DFT results

1. NbTaInC in P3̄m1: SevenNet-l3i5 (machine-learned potential) lowest ω_opt(Γ) (< 0 if imaginary) 42.08 cm-1
2. Rh₄NiCu₅ in P3m1, +1% biaxial strain in the (0001) plane, other dimensions held: GGA-PBEsol spin polarisation near the Fermi level -13.50 %, highest spin magnetic moment among all atomic sites 0.647 μB, ΔE vs. the undeformed cell 4.007 meV/atom, mean in-plane stress (negative in compression) 4.923 GPa